Formula	Symmetry	System	Functional	Result
alpha-BeO	-	H in an interstitial position (H(i)), +1 charge state, C_3v configuration	HSE06 at r2SCAN's lattice	bond length r(H–O) in the defect centre 0.954 angstrom; H···O distance from the defect H atom to the nearest acceptor it points toward 2.147 angstrom
monoclinic HfO2	-	H–O complex (H(i)–O(i)), C1-symmetric defect with net charge -1	PBEsol at r2SCAN's lattice	bond length r(H–O) in the defect centre 0.982 angstrom; H···O distance from the defect H atom to the nearest acceptor it points toward 1.921 angstrom
α-Al2O3	R-3c	La on Al's site next to interstitial H, charge +1, C1 symmetry	PBEsol at r2SCAN's lattice	bond length r(H–O) in the defect centre 1.010 angstrom; H···O distance from the defect H atom to the nearest acceptor it points toward 1.699 angstrom
MgO	-	vacancy–H complex (Va(Mg)–H(i)), -1 charge state, point group C4v	RPBE at r2SCAN's lattice	bond length r(H–O) in the defect centre 0.989 angstrom; H···O distance from the defect H atom to the nearest acceptor it points toward 2.419 angstrom
ZnO	-	Cu–H complex (Cu(Zn)–H(i)), charge state +1, Cs symmetry	RPBE at r2SCAN's lattice	bond length r(H–O) in the defect centre 0.979 angstrom; H···O distance from the defect H atom to the nearest acceptor it points toward 2.366 angstrom
InGaZnO4	P2/m	Zn on Ga's site next to interstitial H, Ga and Zn ordered in rows, charge 0, Cs symmetry	RPBE at r2SCAN's lattice	bond length r(H–O) in the defect centre 0.981 angstrom; H···O distance from the defect H atom to the nearest acceptor it points toward 1.852 angstrom
α-quartz SiO2	P3221	Ge–H complex (Ge(Si)–H(i)), C1-symmetric defect with net charge +1	RPBE at r2SCAN's lattice	H–O bond length at the defect (72-site supercell, single k-point) 0.993 angstrom; H···O distance from the defect's H to the nearest acceptor it faces (72-site supercell, single k-point) 2.112 angstrom
baddeleyite (ZrO2)	-	Al–H complex (Al(Zr)–H(i)), C1-symmetric defect with net charge 0	RPBE at r2SCAN's lattice	H–O bond length at the defect (72-site supercell, single k-point) 0.978 angstrom; H···O distance from the defect's H to the nearest acceptor it faces (72-site supercell, single k-point) 2.091 angstrom; ⟨d(Al–O)⟩ (defect Al, 3 neighbors, 72-site cell, 1 k-point) 1.918 angstrom
HfZrO4	Pc	Mg on Hf's site next to interstitial H, polar orthorhombic phase, Hf and Zr in alternate (001) planes, charge -1, C1 symmetry	RPBE at r2SCAN's lattice	bond length r(H–O) in the defect centre 0.976 angstrom; H···O distance from the defect H atom to the nearest acceptor it points toward 2.101 angstrom
beta-Ga2O3	C2/m	Be on Ga's site next to interstitial H, charge 0, at a 4-fold site of Ga, Cs symmetry	DFT (r2SCAN)	bond length r(H–O) in the defect centre 0.970 angstrom; H···O distance from the defect H atom to the nearest acceptor it points toward 2.249 angstrom; average distance between the defect Be atom and 2 neighboring O atoms 1.601 angstrom; total spin magnetic moment 0 μ_B